We ran OFR2 on AuOsSc2 in P4/mmm, no. 123 and found that its average DOS within approximately ±0.2 eV of the Fermi level is 0.457 states/eV per atom and its average vF is 5.855 10⁵ m/s.

When Co3NiHf8 in P4/mmm, no. 123 (+0.75% biaxial strain in the (001) plane) is calculated with r2SCAN, the atomic volume is 17.9 Å³ per atom.

We ran PET-OMat-S (machine-learned potential) on Ru2Nb2GeSi in Pmc21, no. 26 and found that its lowest Γ-point phonon frequency excluding acoustic modes (imaginary reported as negative) is 81.26 cm⁻¹.

We ran HSE06 on Ni2CoMg5O8 in P4/mmm, no. 123 (remark: not the ground state) and found that its magnetic moment per atom is 0.44 Bohr magnetons per atom.